Si(110) covered with hydrogen except at the reacting site, band of the Ge-Si stretch of SiH2 bonded to Cl and Ge (mixed with the motion of the slab's own bonds; one mode per cell) at the reacting site after the step SiH2Cl2(g) → SiH2Cl* + Cl* (at two bonded surface atoms (bare Ge and bare Ge)), cell area 1.3 nm² | r2SCAN+rVV10 (remark: not checked against measurements; this method's intensities are noisy on Si and Ge, and weak ones by twofold or more; the product may have lower forms; less sure, as it couples to atoms that were held) | per-cell infrared absorption intensity for light polarized normal to the surface 0.1 km/mol
hydroxylated α-cristobalite SiO2(101) (single silanols, 4.9 OH/nm²), band of the Si-O stretch of OH bonded to Si (mixed with the motion of the slab's own bonds; one mode per cell) at the reacting site before the step O-HfCl3* + H2O → O-HfCl2(OH)* + HCl (earlier: HfCl4 binds at O-H and loses Cl as HCl), cell area 1.6 nm² | r2SCAN+rVV10 (remark: not checked against measurements) | per-cell infrared absorption intensity for light polarized normal to the surface 26 km/mol